BaPd4As2 in Cmmm was studied in r²SCAN, where its unscreened Drude plasma energy equals 4.22 eV, its lowest of the three principal unscreened plasma energies equals 3.37 eV, its lowest volume plasmon energy Ep equals 11.41 eV, its solar-weighted absorptance of an optically thick sample equals 48 %, its visible light transmission (VLT) through a 10 nm film equals 36 % and its bandwidth of hyperbolic dispersion equals 0.00 eV. Within r²SCAN+U, Ruddlesden-Popper Sr₂CoO₄ is found to have an unscreened Drude plasma energy of 2.45 eV, a lowest of the three principal unscreened plasma energies of 0.69 eV, a lowest volume plasmon energy Ep of 1.22 eV, a photon-energy span of the clear window above the plasmon of 0.00 eV, a solar-weighted absorptance of an optically thick sample of 69 % and a visible light transmission (VLT) through a 10 nm film of 50 %. Pd₂Pt₆B in Fm3̄m was studied in r²SCAN, where its unscreened Drude plasma energy equals 5.70 eV, its −ε′/ε″ (633 nm) equals 0.76, its solar-weighted absorptance of an optically thick sample equals 26 %, its visible light transmission (VLT) through a 10 nm film equals 25 % and its mean ε2 over 800–2500 nm (interband only, no Drude term) equals 58. Within r²SCAN, ScCu₂Zn₂ in P2₁/m is found to have an unscreened Drude plasma energy of 4.13 eV, a lowest of the three principal unscreened plasma energies of 3.34 eV, a lowest volume plasmon energy Ep of 12.62 eV, a −ε′/ε″ (633 nm) of 0.24, a solar-weighted absorptance of an optically thick sample of 40 % and a visible light transmission (VLT) through a 10 nm film of 26 %.